DFT results

DFT-PBEsol gives Cr₂Ru₃Rh₃Cd₄ (space group Pmmm, no. 47) a density ρ of 10.85 g/cm^3, a mean distance to the closest neighbouring atom of 2.647 Å, an a-axis lattice constant of 2.801 Å, a b-axis lattice constant of 5.609 Å, a lattice constant c of 11.35 Å and an average distance from the Cd site to its 14 nearest neighbors of 2.978 Å.
DFT (r2SCAN) gives Ba2SrCu3As3 (space group R32) (R32 order with 58% unlike pairs) a density ρ of 5.926 g/cm^3, a mean distance to the closest neighbouring atom of 2.750 Å, an a-axis lattice constant of 7.417 Å and a lattice constant c of 27.45 Å.
HSE06+D3 predicts that V₂Se₅ (space group Pmmn, no. 59) has a density ρ of 4.037 g/cm^3, a mean distance to the closest neighbouring atom of 2.241 Å, an a-axis lattice constant of 4.457 Å, a b-axis lattice constant of 14.50 Å, a lattice constant c of 6.325 Å and a mean distance between the Se site and its first-shell neighbors of 2.378 Å.
DFT-PBEsol gives NaLi₂AcBi₂ (space group P-3m1, no. 164) a density ρ of 7.115 g/cm^3, a mean distance to the closest neighbouring atom of 3.007 Å, an a-axis lattice constant of 4.845 Å, a lattice constant c of 7.827 Å and an average distance from the Bi site to its 10 nearest neighbors of 3.226 Å.